Computed values

isolated neutral Xe–Re atom pair, lowest electronic state found, relative to the separated-atom limit | scalar-relativistic PBE0 (remark: not checked against measurements; lacks spin-orbit coupling, which matters here) | E<sub>int</sub> at R = 2 Å 6.600 eV | E<sub>int</sub> at R = 2.2 Å 3.347 eV | E<sub>int</sub> at R = 2.4 Å 1.764 eV | E<sub>int</sub> at R = 2.6 Å 1.013 eV | E<sub>int</sub> at R = 2.8 Å 0.614 eV | E<sub>int</sub> at R = 3 Å 0.375 eV
clean (110) surface of tungsten, Mo atom (in Cl2Mo; bonded to 2 Cl, and to 4 W of the surface) of reacted MoOCl4 (split into Cl2Mo (on W), O (on W) and 2 × Cl (on W)), surface coverage 0.88 nm⁻² | PBEsol ΔSCF on r2SCAN+rVV10 geometries (remark: its lab check passed, but had no case like this; its calibration, in a metal, may not carry over; other products may be lower; less sure for a transition metal in a compound) | molybdenum 3d5/2 electron binding energy below the Fermi level after calibration against a single experimental peak 227.45 eV
O_Se substitutional impurity in free-standing monolayer SnSe with a puckered honeycomb lattice | HSE06 (remark: the defect holds the carrier little better than the perfect sheet does; one charge is never the lowest in HSE06 (negative U); such values missed their lab check) | (0/1-) level relative to the valence band maximum 1.66 eV | (0/1-) level's depth below the conduction band minimum -0.06 eV | absolute (0/-1) transition level (vacuum level = 0) -3.12 eV
InF<sub>3</sub>(01-12) surface, top In atom (originally bonded to 6 F) carrying 1 py (py = pyridine), surface area of 1.17 nm² per cell | r2SCAN+rVV10 | atoms-in-molecules (AIM) Bader charge of In 2.19 e | sum of the Bader charges of the ligands 0.17 e | outward movement of the In atom 0.18 Å | length of the shortest bond between In and a surface atom 2.09 Å | number of surface atoms still bonded to the In atom 6
isolated neutral P–Y atom pair, lowest electronic state found, relative to the separated-atom limit | scalar-relativistic ωB97M-V (remark: not checked against measurements) | E<sub>int</sub> at R = 0.2 Å 10789.9 eV | E<sub>int</sub> at R = 0.25 Å 6618.9 eV | E<sub>int</sub> at R = 0.3 Å 4314.1 eV | E<sub>int</sub> at R = 0.35 Å 2974.1 eV | E<sub>int</sub> at R = 0.4 Å 2146.4 eV | E<sub>int</sub> at R = 0.45 Å 1578.3 eV
Cl interstitial in amorphous InGaZnO<sub>4</sub>, at a site where it rests at charge -1 as a chloride ion, with Cl bonded to In at 2.65 Å, Zn at 2.75 Å, Zn at 2.75 Å, In at 2.95 Å, Fermi level at the conduction band minimum, against ½Cl2 | HSE06 (relaxed in HSE06) (remark: a learned potential made the glass; not checked against measurements; one site in one model) | E<sub>f</sub> (q = -1) -0.90 eV
gas-phase dissociative electron attachment e⁻ + Pt(MeCp)Me3 → PtMe3⁻ + MeCp | ωB97M-V//ωB97X-D3(BJ) (remark: not checked against measurements) | thermodynamic energy threshold E<sub>thr</sub> at 0 K 1.26 eV
glassy phosphosilicate network of composition Si<sub>32</sub>P<sub>4</sub>O<sub>74</sub> with 0.125 P atoms per Si, reaction P=O + H2O → P(OH)-OH of one molecule with one P=O bond, at one 1.46 Å bond picked as typical, with the attacked P bonded to 4 O, and the double bond's O to 1 P, in the product | r2SCAN+rVV10 (remark: the glass is a bond-switching model) | distance from the attacked P to the double bond's O 1.70 Å | internuclear distance r between the attacked phosphorus and the oxygen of the attacking molecule 1.60 Å | d(O_molecule–H_transferred) 3.13 Å | distance from the double bond's O to the transferred H 0.97 Å
Pt(111) with 3.7 Cl/nm² on the terrace, etch step *PtCl2 + *Cl → PtCl3(g) (the Pt is an adatom, and takes Cl from the terrace), surface area of 1.07 nm² per cell | RPBE//r2SCAN+rVV10 (remark: not checked against measurements; its electronic state is in doubt; the open-shell product is less sure) | overall activation energy with desorption included, taken as the largest climb from any state to a later one 2.15 eV
bare Ru(0001), reaction Ru(dmbd)(CO)3 → Ru(dmbd)(CO)2* + CO* (Ru(dmbd)(CO)3 = tricarbonyl(2,3-dimethylbutadiene)ruthenium) at a full inhibitor layer of (dimethylamino)trimethylsilane (bound by SiMe3(NMe2) → SiC5H14N* + ½ H2; 1.9 per nm²), less one molecule per cell,, 1.57 nm² cell, gas at 10 Pa | transition-state theory on optB88-vdW//r2SCAN+rVV10 (remark: not checked against measurements; from a constrained structure, not a true saddle; the product can fall back, so it assumes a further step that takes 1 s; with estimated vibrations) | log₁₀ of the net reaction rate per surface site (s⁻¹) at 150 °C, side reactions ignored 3.7 | log₁₀ of the net reaction rate per surface site (s⁻¹) at 250 °C, side reactions ignored 3.1 | log₁₀ of the net reaction rate per surface site (s⁻¹) at 350 °C, side reactions ignored 2.6
wurtzite GaN with Zn on 18.8% of the cation sites and compensating vacancies on 6.25% of the N sites, stress-free, one quasi-random Ga39Zn9N45 cell | LDA (remark: not checked against measurements) | a 3.183 Å | c 5.180 Å
amorphous oxide with a metal composition of In:Ga:Zn = 5:1:6, In atom (neighbours O at 2.14, 2.16, 2.16, 2.17 and 2.27 Å; nearest metal Zn at 3.00 Å; 3.46 Å from the defect) at interstitial H (charge 0; as H on metal; nearest metals Zn at 1.8 Å, Zn at 1.8 Å, In at 2.1 Å, Zn at 2.9 Å and In at 3.5 Å) | HSE06 on r2SCAN geometries (remark: a learned potential made the glass; the structure isn't a minimum in HSE06; this form is never the stable one in HSE06) | spin-up minus spin-down s-electron count in the atomic PAW sphere -0.002 electrons | p-orbital spin population in the atom's PAW sphere -0.002 electrons | local d spin magnetization in the PAW sphere 0.000 electrons
copper (Cu), vacancy-tungsten pair (Va<sub>Cu</sub>–W<sub>Cu</sub>), in the lowest-energy configuration along its migration path | r²SCAN (remark: a rival form or path lies close; the same calculation in PBEsol missed its lab check) | lowest principal elastic dipole moment (positive sign: defect expands the lattice) 1.4 eV | middle principal value of the elastic dipole tensor P<sub>ij</sub> (positive = expands the crystal) 1.4 eV | highest principal component of the elastic dipole tensor, P<sub>max</sub> (positive for expansion of the host) 2.1 eV
(100)-oriented Si<sub>0.5</sub>Ge<sub>0.5</sub> in the 2×1 dimer reconstruction with one chemisorbed H at every dimer atom, C atom (in CO; bonded to O, and to Si and Ge of the surface) of reacted CO (inserted into a surface Ge-Si bond), surface coverage 0.82 nm⁻² | HSE06 ΔSCF on r2SCAN+rVV10 geometries (remark: one random arrangement of the alloy; other products may be lower; less sure, as electrons probably drifted into a level that the hole pulls down) | C 1s binding energy (referenced to the vacuum level of the adsorbate-free surface, calibrated to one measured line) 290.42 eV
amorphous Ga-Zn-O with Ga:Zn = 1:5, Ga atom (neighbours O at 1.80, 1.84, 1.89 and 1.89 Å; nearest metal Zn at 2.65 Å; 3.98 Å from the defect) at an O vacancy holding one H (charge 0; as H on metal; the missing O was bonded to 4 Zn; nearest metals Zn at 1.8 Å, Zn at 1.8 Å, Zn at 2.2 Å, Zn at 2.7 Å and Zn at 3.3 Å) | HSE06 on r2SCAN geometries (remark: a learned potential made the glass; it may ionize in a larger cell; this form is never the stable one in HSE06) | spin-up minus spin-down s-electron count in the atomic PAW sphere 0.005 electrons | p-orbital spin population in the atom's PAW sphere 0.004 electrons | local d spin magnetization in the PAW sphere 0.000 electrons
atomic O adsorbed on α-cristobalite SiO2(101) with 4.9 NH2 per nm², coverage 0.61 per nm², reacted: NOH2 (with NH2 from the surface, on Si) | ωB97M-V//r2SCAN+rVV10 (remark: not checked against measurements; the surface is metastable, as it has a lower form; other products may be lower) | reactive adsorption energy from the gas (negative if exothermic) -3.10 eV
dissociative electron capture by gaseous MoO<sub>2</sub>FCl to give MoOFCl + O⁻ | r2SCAN-D4//ωB97X-D3(BJ) (remark: not checked against measurements) | thermodynamic energy threshold E<sub>thr</sub> at 0 K 5.03 eV
rutile TiO2 with 2 Zn for Ti and 2 O vacancies in 8 formula units, lowest arrangement found, stress-free, space group P1, the ideal rutile cell's axes a ≤ b | PBEsol on r2SCAN+rVV10 geometries (remark: not checked against measurements; the rutile cell is probably only metastable) | average Born effective charge of O along the a axis -2.63 e | average O Born charge Z* parallel to b -2.62 e | mean O Born charge Z* parallel to the c axis -2.87 e
organosilicate glass (SiCOH) with two methyl groups to three Si (modelled as Si27C18O45H54), one CH4 molecule, at one cell's bottleneck, centred 2.17 Å from the nearest atom of the undisturbed glass, closest contact H to H 2.23 Å, at the transition state | r2SCAN+rVV10 (remark: the glass is a bond-switching model) | molecular Bader charge -0.01 e | length of the molecule's longest bond 1.091 Å | displacement of the most displaced atom of the amorphous host 1.28 Å | energy cost of deforming the glass 0.20 eV
β-gallium oxide (#12), substitutional hafnium on the gallium site, octahedral Ga site, +1 charge state, free-carrier scattering neglected, defect concentration 1×10²⁰ cm⁻³ | HSE06 (partly with r2SCAN force constants) + T-matrix and Boltzmann transport (remark: the same calculation in r2SCAN missed its lab check on dopants that give free carriers; the longest shear waves are probably too slow) | average phonon-defect scattering rate at 1 THz due to the mass difference only 0.23 ns⁻¹
(001)-oriented SrTiO<sub>3</sub>/CaZrO<sub>3</sub> perovskite superlattice, 1 and 1 cation planes in turn, stress-free, space group Pc, pseudocubic axes a ≤ b | PBEsol (remark: not checked against measurements; the cell is polar, so this may be a frozen ferroelectric's response; omits the quantum motion that keeps real SrTiO3 non-polar) | ionic polarization P<sub>ion</sub> (nominal charges) 22.1 μC/cm2
gas-phase ligand exchange Ti(N(CH3)2)4 + AlH3 → TiH(N(CH3)2)3 + AlH2(N(CH3)2) | collision-limit rate theory on ωB97M-V//ωB97X-D3(BJ) (remark: not checked against measurements; no saddle was found, and the real rate may be far lower; the pair may be trapped as a complex) | log10 of an upper bound on the high-pressure-limit rate coefficient in cm³ molecule⁻¹ s⁻¹ at 100 °C -9.4 | log10 of an upper bound on the high-pressure-limit rate coefficient in cm³ molecule⁻¹ s⁻¹ at 200 °C -9.3 | log10 of an upper bound on the high-pressure-limit rate coefficient in cm³ molecule⁻¹ s⁻¹ at 300 °C -9.3 | log10 of an upper bound on the high-pressure-limit rate coefficient in cm³ molecule⁻¹ s⁻¹ at 400 °C -9.3
SiHMe3 adsorbed on Si(100)-(2×1), with one OH and one H on each dimer, and every OH on the same side of the row, coverage 0.85 per nm², intact | r2SCAN+rVV10 | shortest nonbonded distance from C of the adsorbed species to H of the substrate surface 2.57 Å
zinc oxide (ZnO), vacancy-silicon pair (Va<sub>Zn</sub>–Si<sub>Zn</sub>), charge +2, spin 1, about Cs symmetry, nucleus: Si with 4 O at 1.62 to 1.68 Å, part of the defect, 4.85 Å from the atom with the most spin | PBEsol on HSE06 geometries (remark: the isotropic part lacks core polarization) | ²⁹Si Fermi contact term 0.24 MHz | axial component b of the ²⁹Si hyperfine tensor (A∥ = a + 2b) -0.06 MHz